First-principles data

Compound & Space group & Case & Functional & Remark & Result \\
\hline
cubic Mg$_2$Ge & - & boron interstitial ($\mathrm{B_{i}}$) & r2SCAN & may include the filling of a band & binding energy of one added B atom -3.60 eV \\
alpha-Al2O3 & R-3c & interstitial B & r2SCAN & - & binding energy of one added B atom -9.06 eV; volume that one added B atom takes up 13.7 Å³; change of the cell's net moment with one B atom added 1 μB \\
MnFe4Si3 & Amm2 & interstitial B & r2SCAN & - & binding energy of one added B atom 0.29 eV; volume that one added B atom takes up -3.0 Å³; change of the cell's net moment with one B atom added -5.32 μB \\
Gd$_2$Si$_2$O$_7$ & P2$_1$/c, #14 & boron interstitial ($\mathrm{B_{i}}$) & r2SCAN & may include the filling of a band, with the framework broken & binding energy of one added B atom -3.24 eV \\
Sc$_6$N$_5$ & C2/m, #12 & boron interstitial ($\mathrm{B_{i}}$) & r2SCAN & - & binding energy of one added B atom -0.72 eV; volume that one added B atom takes up 6.5 Å³; change of the cell's net moment with one B atom added 0.00 μB \\
FeGa & R-3m & interstitial B & r2SCAN & - & binding energy of one added B atom -1.81 eV; volume that one added B atom takes up 7.2 Å³; change of the cell's net moment with one B atom added -1.88 μB \\
TiPt$_6$Ga & P4/mmm, #123 & boron interstitial ($\mathrm{B_{i}}$) & BEEF-vdW & - & binding energy of one added B atom -0.22 eV; volume that one added B atom takes up 12.0 Å³; change of the cell's net moment with one B atom added 0.00 μB \\
Gd2WO6 & P212121 & interstitial B & r2SCAN & - & binding energy of one added B atom -1.45 eV; volume that one added B atom takes up 12.3 Å³; change of the cell's net moment with one B atom added 1 μB \\
ordered Mg$_{0.5}$Cd$_{0.5}$O & R$\bar{3}$m, #166 & boron interstitial ($\mathrm{B_{i}}$) & r2SCAN & may include the filling of a band & binding energy of one added B atom -3.09 eV \\
Ta$_2$V$_2$C$_3$ & C2/m, #12 & boron interstitial ($\mathrm{B_{i}}$) & r2SCAN & - & binding energy of one added B atom -0.61 eV; volume that one added B atom takes up 4.8 Å³; change of the cell's net moment with one B atom added 0.00 μB \\
Ti4AlC3 & P63/mmc & interstitial B & r2SCAN & - & binding energy of one added B atom -0.41 eV; volume that one added B atom takes up -2.8 Å³; change of the cell's net moment with one B atom added 0.00 μB \\
Zr5C3N2 & R-3m & interstitial B & r2SCAN & - & binding energy of one added B atom -3.06 eV; volume that one added B atom takes up 6.4 Å³; change of the cell's net moment with one B atom added 0.00 μB \\
GdH$_2$ & Fm$\bar{3}$m, #225 & boron interstitial ($\mathrm{B_{i}}$) & r2SCAN & - & binding energy of one added B atom -2.20 eV; volume that one added B atom takes up 8.3 Å³; change of the cell's net moment with one B atom added 0.00 μB \\
D88 Ti$_5$Si$_3$ & - & boron interstitial ($\mathrm{B_{i}}$) & r2SCAN & - & binding energy of one added B atom 1.07 eV; volume that one added B atom takes up 3.4 Å³; change of the cell's net moment with one B atom added 0.05 μB \\
ZrAl$_4$C$_4$ & P$\bar{3}$m1, #164 & boron interstitial ($\mathrm{B_{i}}$) & r2SCAN & - & binding energy of one added B atom 0.36 eV; volume that one added B atom takes up 1.1 Å³; change of the cell's net moment with one B atom added 0.00 μB \\
ordered ZnTe$_{0.5}$Se$_{0.5}$ & P$\bar{4}$m2, #115 & boron interstitial ($\mathrm{B_{i}}$) & r2SCAN+rVV10 & - & binding energy of one added B atom -3.78 eV; volume that one added B atom takes up 19.4 Å³; change of the cell's net moment with one B atom added 1 μB \\